DFT results

r2SCAN meta-GGA run on film of TiAl on 4H-SiC(000-1) finished: interfacial energy = 0.69 J m⁻²
r2SCAN meta-GGA run on film of Ni3Al on ZnO(0001) finished: interfacial energy = 1.26 J m⁻²
r2SCAN meta-GGA run on film of W2B on BP(001) finished: interfacial energy = 2.26 J m⁻²
r2SCAN meta-GGA run on ZrCu5 on AlN(0001) finished: interfacial energy = 1.73 J m⁻²
r2SCAN meta-GGA run on film of W5Si3 on CdTe(001) finished: interfacial energy = 1.41 J m⁻²
r2SCAN meta-GGA run on ZrNi3 on ZnO(10-10) finished: interfacial energy = -0.06 J m⁻²
r2SCAN meta-GGA run on Ca5Sb3 on Si(110) finished: interfacial energy = 0.58 J m⁻²
r2SCAN meta-GGA run on film of ZrNi on 3C-SiC(001) finished: interfacial energy = 1.54 J m⁻²
r2SCAN meta-GGA run on C49-TiSi2 on SiGe(110) finished: interfacial energy = 1.32 J m⁻²
r2SCAN meta-GGA run on film of YGa on InAlAs2(001) finished: interfacial energy = -1.10 J m⁻²
r2SCAN meta-GGA run on film of MoSi2 on Si(110), with segregated Sc finished: interfacial energy = 1.14 J m⁻²
r2SCAN meta-GGA run on film of Rh2Sn on H-terminated diamond(111) finished: interfacial energy = -0.01 J m⁻²
r2SCAN meta-GGA run on film of ScRh on AlAs(110) finished: interfacial energy = 0.59 J m⁻²
r2SCAN meta-GGA run on film of PtSi on InGaP2(110) finished: interfacial energy = 0.79 J m⁻²
r2SCAN meta-GGA run on film of Ti3AlC2 on ZnO(000-1) finished: interfacial energy = -5.13 J m⁻²
r2SCAN meta-GGA run on ZrGe on AlGaSb2(001) finished: interfacial energy = 0.79 J m⁻²
r2SCAN meta-GGA run on film of Ir2Si on GaAs(110) finished: interfacial energy = 1.23 J m⁻²
r2SCAN meta-GGA run on film of MoAl5 on InAlP2(001) finished: interfacial energy = 0.87 J m⁻²
r2SCAN meta-GGA run on film of Ba on AlGaSb2(001) finished: interfacial energy = -2.55 J m⁻²
r2SCAN meta-GGA run on film of V3Rh on GaAs(110) finished: interfacial energy = 1.06 J m⁻²
r2SCAN meta-GGA run on film of LaOs2 on AlGaN2(0001) finished: interfacial energy = 0.48 J m⁻²
r2SCAN meta-GGA run on PdGa on diamond(111) finished: interfacial energy = 3.96 J m⁻²
r2SCAN meta-GGA run on film of Tm on GaAs(110) finished: interfacial energy = -3.34 J m⁻²
r2SCAN meta-GGA run on film of ZrVSi on 6H-SiC(0001) finished: interfacial energy = 1.87 J m⁻²
r2SCAN meta-GGA run on film of HfPd3 on InAlP2(110) finished: interfacial energy = 0.96 J m⁻²
r2SCAN meta-GGA run on Y5Ge3 on InP(001) finished: interfacial energy = -0.99 J m⁻²
r2SCAN meta-GGA run on Pt2Ge on ZnO(000-1) finished: interfacial energy = 1.01 J m⁻²
r2SCAN meta-GGA run on film of Re2P on Ge(001) finished: interfacial energy = 1.48 J m⁻²
r2SCAN meta-GGA run on film of ZrIr3 on AlP(001) finished: interfacial energy = 0.41 J m⁻²
r2SCAN meta-GGA run on film of Pd5In3 on CdZnTe2(001) finished: interfacial energy = 0.85 J m⁻²
r2SCAN meta-GGA run on film of TiAl3 on AlN(10-10) finished: interfacial energy = 2.16 J m⁻²
r2SCAN meta-GGA run on film of ScIr on ZnO(000-1) finished: interfacial energy = -2.76 J m⁻²